Calculated properties

According to HSE06 hybrid DFT, SnHfS2Te2 (P-3m1) has a calculated electronic band gap of 0.0 eV.
At the DFT (PBEsol) level, InB3N4 (P-43m) shows a static ε_r of 13.
At the r2SCAN meta-GGA level, Cu3K3As2 (R-3m) shows a calculated lowest direct bandgap of 1.399 eV.
According to HSE06 hybrid DFT, Zn2MnBa2Sb2O2 (I4/mmm) has a formation energy per atom of -1.4 eV/atom.
According to N12, MoVP2 (Pmc2_1) has a formation energy per atom of -0.9 eV/atom.
According to DFT (PBEsol), Al7PAs4Sb2 (R3m) has a B_0 of 67 GPa.
At the DFT (PBEsol) level, ordered BeZn0.5Cd0.5Se2 (I-4) shows a static ε_r of 10.
At the r2SCAN meta-GGA level, BiInO3 (Pna21) (+1% biaxial strain in the (010) plane) (remark: without LO-TO splitting) shows an ω_max(Γ) of 588 cm-1.
According to r2SCAN meta-GGA, Pt9TiHf2 (P-3m1) (under biaxial strain of -1.5% in the (0001) plane) has a calculated electronic band gap of 0.0 eV.
At the WC level, ordered Mg0.75Zn0.25O (P-43m) (external pressure of 8 GPa) shows an atomic volume of 11 Å^3/atom.
At the PET-OMAD-S (machine-learned potential) level, Ga2BSb3 (P3m1) shows an atomic volume of 25 Å^3/atom.
According to r2SCAN meta-GGA, Mg2SiGePSb3 (P1) (remark: doubtful) has a static ε_r of 13.